compound  system  theory  remark  result
pristine Rh(111)  reaction MoO2Cl2 → MoO2Cl* + Cl* at a full inhibitor layer of butanethiol (bound by BuSH → C4H9S* + ½ H2; 7.0 per nm²), surface cell area 0.99 nm², p = 10 Pa  transition-state theory on r2SCAN+rVV10  not checked against measurements; an inhibitor lifts off the surface, over an unknown barrier; an unconfirmed saddle; includes a rearrangement of the surface; r2SCAN+rVV10's magnetism here may be an artefact; the inhibitors move aside, over an unknown barrier; with estimated vibrations  E_a(from adsorbed state, 400 °C) in the Arrhenius rate law 1.79 eV; log10 of the first-order pre-exponential factor for reaction of the adsorbed species in s⁻¹ at 400 °C 12.6; log10[k(400 °C)/s⁻¹] for the adsorbed precursor state reacting -0.8; log10 of the forward turnover frequency in s⁻¹ at 400 °C, neglecting the reverse reaction -10.1
(2×2) oxygen-covered Ru(0001) surface (¼ ML in threefold hcp sites)  reaction O-[C3H9Si]* + Hf(NMe2)4 → O-Hf(NMe2)3* + [C3H9Si]NMe2 (Hf(NMe2)4 = tetrakis(dimethylamido)hafnium) at a full inhibitor layer of (dimethylamino)trimethylsilane (bound by SiMe3(NMe2) → SiC3H9* + C2H6N*; 1.1 per nm²), 1.76 nm² supercell  r2SCAN+rVV10  an unconfirmed saddle  Bader partial charge on the reacting O atom in the transition-state structure -1.49 e; Bader partial charge on the reacting Si atom in the transition-state structure 2.99 e; Bader partial charge on the reacting Hf atom in the transition-state structure 2.57 e; Bader partial charge on the reacting N atom in the transition-state structure -1.25 e
clean (100)-oriented TiN surface  reaction Ru(tmm)(CO)3 → Ru(tmm)(CO)2* + CO* (Ru(tmm)(CO)3 = tricarbonyl(trimethylenemethane)ruthenium) at a full inhibitor layer of dichlorodimethylsilane (bound by SiMe2Cl2 → SiC2H6Cl* + Cl*; 1.7 per nm²), surface cell area 1.78 nm², p = 10 Pa  transition-state theory on optB88-vdW//r2SCAN+rVV10  not checked against measurements; a higher saddle may lie on the way; its electronic state is in doubt; no saddle was found; the product can fall back, so it assumes a further step that takes 1 s; the products lie above the transition state; with estimated vibrations  log10 of the net rate per site in s⁻¹ at 150 °C, ignoring competing reactions -10.8; log10 of the net rate per site in s⁻¹ at 250 °C, ignoring competing reactions -10.9; log10 of the net rate per site in s⁻¹ at 350 °C, ignoring competing reactions -11.3
pristine Cu(111)  reaction C2F3O2* → C2F3O* + O* at a full inhibitor layer of CF3COOH (bound by CF3COOH → C2O2F3* + ½ H2; 6.1 per nm²), 1.48 nm² supercell  transition-state theory on optB88-vdW//r2SCAN+rVV10  r2SCAN+rVV10 missed its lab check on layers' densities and losses; faster ways of decomposing weren't searched; other bonds change too; the product can fall back, so it assumes a further step that takes 1 s; the products may lie far above their lowest places; with estimated vibrations  log10 of the net rate per site in s⁻¹ at 150 °C, ignoring competing reactions -22.4; log10 of the net rate per site in s⁻¹ at 250 °C, ignoring competing reactions -18.2; log10 of the net rate per site in s⁻¹ at 350 °C, ignoring competing reactions -15.3; log10 of the net rate per site in s⁻¹ at 450 °C, ignoring competing reactions -13.2
bare Pnma-NiSi(010) (b < a, c)  tricarbonyl(trimethylenemethane)ruthenium adsorbed on a full inhibitor layer of butanethiol (bound by BuSH → C4H9S* + H*; 4.4 per nm²), less one molecule per cell,, 1.13 nm² supercell  r2SCAN+rVV10  not checked against measurements; a better pose may have been missed; includes a rearrangement of the surface; the reference layer relaxed to a lower form; the slab has a lower form  adsorption energy for molecular (undissociated) adsorption, negative if favourable -0.32 eV
θ-TaN(0001), with a full layer of NH in the places of the next N  MoF6 adsorbed, 0.89 nm² supercell  r2SCAN+rVV10  not checked against measurements; includes a rearrangement of the surface  adsorption energy for molecular (undissociated) adsorption, negative if favourable -1.89 eV
hydroxylated h-La2O3(0001) with 10.0 OH nm⁻²  MoO2Cl2 adsorbed, 1.20 nm² supercell  transition-state theory on rev-vdW-DF2//r2SCAN+rVV10  not checked against measurements; includes a surface proton's move; the slab has a lower form; the surface has many forms, and lower ones may exist  activation energy for molecular desorption from the Arrhenius equation at 250 °C 2.66 eV; log10 of the first-order rate constant for molecular desorption in s⁻¹ at 150 °C -12.8; log10 of the first-order rate constant for molecular desorption in s⁻¹ at 250 °C -6.8; log10 of the first-order rate constant for molecular desorption in s⁻¹ at 350 °C -2.6; log10 of the first-order rate constant for molecular desorption in s⁻¹ at 450 °C 0.3
OH-terminated amorphous HfO2 (6.7 OH nm⁻²)  tetrakis(dimethylamido)hafnium adsorbed on a full inhibitor layer of butyltrihydroxysilane (bound by Si(nBu)(OH)3 + OH* → SiC4H11O3* + H2O; 4.2 per nm²), surface cell area 1.19 nm², p = 10 Pa  transition-state theory on rev-vdW-DF2//r2SCAN+rVV10  not checked against measurements; one patch of a glass that a learned potential made; the reference layer relaxed to a lower form; with estimated vibrations  log₁₀ of the equilibrium fractional surface coverage of the undissociated molecule at 250 °C, reactions excluded -9.7
amorphous MoO3 with 4.1 OH per nm² (a model of molybdenum's native oxide)  reaction O-[C4H12NSi]* + HfCl4 → O-HfCl3* + [C4H12NSi]Cl at a full inhibitor layer of bis(dimethylamino)dimethylsilane (bound by SiMe2(NMe2)2 + H* → SiC4H12N* + C2H7N; 2.0 per nm²), 1.46 nm² cell, gas at 10 Pa  transition-state theory on optB88-vdW//r2SCAN+rVV10  not checked against measurements; an unconfirmed saddle; one patch of a glass that a learned potential made; with estimated vibrations  log10[k(250 °C)/s⁻¹] for the adsorbed precursor state reacting 2.3
Si(100)-(2×1), with one NH2 and one H on each dimer, and every NH2 on the same side of the row versus methylated amorphous SiO2 (a model of SiOCH), with 2.8 Si-CH3 and 1.4 OH per nm²  initial uptake of tricarbonyl(2,3-dimethylbutadiene)ruthenium with no inhibitor, P_prec = 10 Pa  transition-state theory on ωB97M-V//r2SCAN+rVV10 (no better than guessing on published processes)  r2SCAN+rVV10 missed its lab check on sticking probabilities; first steps on ideal surfaces, not a film's selectivity; one patch of a glass that a learned potential made; the limits are for a further step that takes 1 s or no time; the slab may have a lower form; this approach missed its lab check on selectivity; uptake on SiOCH may be too low  lower limit of log10 of the uptake rate on nitrided Si over that on SiOCH at 250 °C -3.0; lower limit of log10 of the uptake rate on nitrided Si over that on SiOCH at 350 °C -2.2; upper limit of log10 of the uptake rate ratio nitrided Si/SiOCH at T = 250 °C -1.4; upper limit of log10 of the uptake rate ratio nitrided Si/SiOCH at T = 350 °C 0.6
a-Al2O3 surface covered with fluorine at 7.2 atoms/nm²  reaction [C5H15NSi]* + HfCl4 → [C5H15NSi]·HfCl4 at a full inhibitor layer of (dimethylamino)trimethylsilane (bound by SiMe3(NMe2) → SiMe3(NMe2)*; 0.9 per nm²), surface cell area 1.11 nm², p = 10 Pa  transition-state theory on HSE06-D3(BJ)//r2SCAN+rVV10  not checked against measurements; one patch of a glass that a learned potential made; the slab has a lower form; with estimated vibrations  log10[k(250 °C)/s⁻¹] for the adsorbed precursor state reacting -11.2
dimerized (100) face of Si0.5Ge0.5 (2×1 reconstruction, every dimer atom singly H-terminated)  reaction Ge-H* + Si3H8 → Ge-SiH3* + SiH3(SiH3), surface cell area 1.22 nm², p = 10 Pa  transition-state theory on rev-vdW-DF2//r2SCAN+rVV10  this method missed its lab check on sticking probabilities; one random arrangement of the alloy; with estimated vibrations  log10[k(250 °C)/s⁻¹] for the adsorbed precursor state reacting -7.3
(0001)-oriented 4H-SiC whose topmost Si atoms each carry one chemisorbed H  reaction Si-H* + Hf(MeCp)2Me(OMe) → Si-Hf(MeCp)2(OMe)* + CH4 (Hf(MeCp)2Me(OMe) = methoxo(methyl)bis(methylcyclopentadienyl)hafnium), surface cell area 0.98 nm², p = 10 Pa  transition-state theory on optB88-vdW//r2SCAN+rVV10  not checked against measurements; on the hexagonally stacked one of this polytype's two terraces  E_a for desorption of the gaseous product (Arrhenius, 250 °C) 0.14 eV; base-10 logarithm of the product desorption rate constant in s⁻¹ at 250 °C 12.3
pristine W(110)  reaction Hf(MeCp)2Me2 → C14H19Hf* + H* (by C-H scission; Hf(MeCp)2Me2 = dimethylbis(methylcyclopentadienyl)hafnium) at a full inhibitor layer of acetic acid (bound by AcOH → C2H3O2* + ½ H2; 7.4 per nm²), 1.48 nm² supercell  r2SCAN+rVV10  not checked against measurements; from a constrained structure, not a true saddle; the inhibitors move aside, over an unknown barrier  transition-state energy relative to the separated reactants 4.39 eV; E_a from the adsorbed state 4.87 eV; change in transition-state energy on inhibition, inhibited minus uninhibited, most favourable site on each surface 6.98 eV
a-Si3N4 with an areal density of 4.3 per nm² for NH2 and 4.3 per nm² for NH  reaction N-H* + MoO2Cl2 → N-MoO2Cl* + HCl at a full inhibitor layer of octylphosphonic acid (bound by OctPO3H2 + NH2* → PC8H18O3* + NH3; 4.3 per nm²), 1.16 nm² supercell  r2SCAN+rVV10  not checked against measurements; its edge-sharing tetrahedra may be unusually reactive; one patch of a glass that a learned potential made; other bonds change too; the slab has a lower form  reaction energy to the fully separated products, referenced to the separated reactants 0.55 eV
disordered RuO2 layer on Ru(0001), with 3.8 OH per nm² (a model of ruthenium's native oxide)  reaction MoCl5 → MoCl4* + Cl* at a full inhibitor layer of acetylacetone (enol) (bound by Hacac + OH* → C5H7O2* + H2O; 2.5 per nm²), 1.57 nm² cell, gas at 10 Pa  transition-state theory on rev-vdW-DF2//r2SCAN+rVV10  not checked against measurements; its electronic state is in doubt; one patch of a glass that a learned potential made; with estimated vibrations  E_a(from adsorbed state, 400 °C) in the Arrhenius rate law 0.74 eV; log10[k(400 °C)/s⁻¹] for the adsorbed precursor state reacting 7.7; base-10 logarithm of the reverse rate coefficient in s⁻¹ at 400 °C 5.0; log10 of the forward turnover frequency in s⁻¹ at 400 °C, neglecting the reverse reaction 3.8
rutile SnO2(110) terminated by 4.7 terminal and 4.7 bridging OH groups per nm²  reaction O-H* + RuO4 → O-RuO3(OH)*, surface cell area 1.29 nm², p = 10 Pa  transition-state theory on rev-vdW-DF2//r2SCAN+rVV10  this method missed its lab check on sticking probabilities; includes a surface proton's move; sensitive to the slab's thickness; the product can fall back, so it assumes a further step that takes 1 s; the product is barely a minimum  log10 of the net rate per site in s⁻¹ at 150 °C, ignoring competing reactions -22.4; log10 of the net rate per site in s⁻¹ at 250 °C, ignoring competing reactions -20.6; log10 of the net rate per site in s⁻¹ at 350 °C, ignoring competing reactions -19.4; log10 of the net rate per site in s⁻¹ at 450 °C, ignoring competing reactions -18.5
OH-terminated wurtzite ZnO(0001) with a bridging hydroxyl density of 5.6 nm⁻²  MoCl5 adsorbed, 1.08 nm² supercell  optB88-vdW//r2SCAN+rVV10  not checked against measurements; includes a rearrangement of the surface; the polar slab has an unscreened field  adsorption energy for molecular (undissociated) adsorption, negative if favourable -4.54 eV
OH-terminated amorphous SiO2 (4.1 OH nm⁻²)  reaction Mo(MeCp)(CO)2(NO) → Mo(MeCp)(CO)(NO)* + CO (Mo(MeCp)(CO)2(NO) = dicarbonyl(methylcyclopentadienyl)(nitrosyl)molybdenum) at a full inhibitor layer of acetic acid (bound by AcOH + OH* → C2H3O2* + H2O; 3.4 per nm²), 1.45 nm² supercell  ωB97M-V//r2SCAN+rVV10  not checked against measurements; one patch of a glass that a learned potential made; the slab has a lower form  ΔE_rxn (separated reactants → adsorbed products) 0.46 eV
wurtzite CoO(0001) with 5.7 bridging OH per nm² (a model of cobalt's native oxide)  bis(acetylacetonato)dicarbonylruthenium adsorbed, 1.40 nm² cell, gas at 10 Pa  transition-state theory on r2SCAN+rVV10  not checked against measurements; a lower, reacted state exists  log₁₀ of the equilibrium fractional surface coverage of the undissociated molecule at 250 °C, reactions excluded -5.5
O-Mo(PhEt)(PhEt·H)*-modified a-Ta2O5 (4.7 OH per square nanometre), the chemisorbed product of O-H* + Mo(PhEt)2 → O-Mo(PhEt)(PhEt·H)*  reaction Mo(PhEt)(PhEt·H)* + H2 → MoH(PhEt)(PhEt·H)* + H* (with that H on an atom that held the fragment), surface cell area 1.27 nm², p = 10 Pa  transition-state theory on rev-vdW-DF2//r2SCAN+rVV10  not checked against measurements; a higher saddle may lie on the way; a lower path may exist; includes a rearrangement of the surface; one patch of a glass that a learned potential made; the adsorbed and transition states count from slightly different forms of the surface; the precursor's own reaction is doubtful; the reference surface isn't in its lowest form; the slab has a lower form; the surface rearranged as it relaxed; with estimated vibrations  log10[k(250 °C)/s⁻¹] for the adsorbed precursor state reacting 0.0
clean C54-TiSi2(001)  reaction C6H6N* + H2 → aniline + H* at a full inhibitor layer of aniline (bound by aniline → C6H6N* + H*; 4.5 per nm²), 1.57 nm² supercell  optB88-vdW//r2SCAN+rVV10  r2SCAN+rVV10 missed its lab check on layers' densities and losses; the slab has a lower form  E_a from the adsorbed state 1.05 eV; transition-state energy relative to the separated reactants 0.91 eV
pristine Ta(110)  tetrakis(dimethylamido)hafnium adsorbed, surface cell area 1.23 nm², p = 10 Pa  transition-state theory on rev-vdW-DF2//r2SCAN+rVV10  this method missed its lab check on desorption  log₁₀ of the equilibrium fractional surface coverage of the undissociated molecule at 250 °C, reactions excluded 0.0
Si(100)-(2×1), with one H on each dimer atom, carrying the product of Si-H* + MoO2Cl2 → Si-MoO2Cl* + HCl (with one of its O inserted into a bond of the surface)  H2 adsorbed, 1.18 nm² supercell  optB88-vdW//r2SCAN+rVV10  not checked against measurements; a structure isn't fully relaxed; the precursor's own reaction is doubtful  adsorption energy for molecular (undissociated) adsorption, negative if favourable -0.16 eV